MgVGe (P4/nmm) / HSEsol / computed band gap: 0.00 eV
CoNiO3 (R-3) / GGA-PBEsol / volume: 8.6 Å³ per atom
Zr2VSi2 (P4/mbm) / r²SCAN / phonon-limited resistivity at 300 K: 21.6 μΩ cm
MgPdGa (I4mm) / HSE06 (remark: doubtful: it includes the strain energy of another functional's geometry) / formation energy: -0.67 eV per atom